{"formula": "W3MoSi8", "sg": "P2/m", "case": "+3% biaxial strain in the (010) plane", "xc": "DFT (r2SCAN)", "maximum first-shell Mo–neighbour separation r_max [Å]": 2.704, "(010) out-of-plane strain [%]": -1.004}
{"formula": "Sc2BiAlO6", "sg": "R3", "xc": "SevenNet-l3i5 (machine-learned potential)", "softest optical mode frequency at q = 0 (negative if unstable) [cm^-1]": 127.0}
{"formula": "In3GaO6", "sg": "R3", "case": "-0.8% biaxial strain in the (0001) plane", "xc": "DFT-PBE", "mean atomic volume [A^3/atom]": 12.3}
{"formula": "hafnium monocarbide (HfC)", "sg": "Fm-3m", "case": "on the lattice of NbC", "measured": "unstrained HfC (Fm-3m): Debye temperature 553 K (from elastic constants, per gram-atom basis, average or preferred value)", "xc": "DFT (LDA)", "θ_D^el [K]": 618.3}
{"formula": "SnCdSSe", "sg": "P4/mmm", "xc": "HSE03", "calculated bandgap energy [eV]": 0.00}
{"formula": "AgCu4", "sg": "C2/m", "case": "+2% biaxial strain in the (100) plane", "xc": "EAM (force field)", "mean atomic volume [A^3/atom]": 13.1}
{"formula": "Sn7Si9", "sg": "R3m", "case": "-1.5% biaxial strain in the (0001) plane", "xc": "DFT-PBEsol", "unit cell dimension a [Å]": 4.117, "c-axis length [Å]": 83.07, "calculated density [g/cm^3]": 4.427, "average nearest-neighbour interatomic distance [Å]": 2.475, "smallest first-neighbour distance of tin [Å]": 2.550, "maximum first-shell Sn–neighbour separation r_max [Å]": 2.819}
{"formula": "SiGe5P8", "sg": "Pm", "xc": "PET-OMat-S (machine-learned potential)", "mean atomic volume [A^3/atom]": 23.3}
{"formula": "GeSi3O8", "sg": "P321", "case": "P321 order with 12% unlike pairs", "xc": "rigid-ion Morse (force field)", "relative energy vs. P3 ordering [meV atom⁻¹]": 1.383}
{"formula": "Eu3Co5Ni3Zn4", "sg": "P6_3mc", "xc": "PBE+U", "mean atomic volume [A^3/atom]": 16.4}
{"formula": "Pb2TiNbO6", "sg": "P4/mmm", "xc": "DFT-PBE", "remark": "doubtful: it includes the strain energy of another functional's geometry", "formation enthalpy [eV/atom]": -2.23}
{"formula": "W2Se3S", "case": "atomically thin sheet, +4.8% biaxial strain in its plane", "xc": "DFT-PBE", "calculated bandgap energy [eV]": 0.81}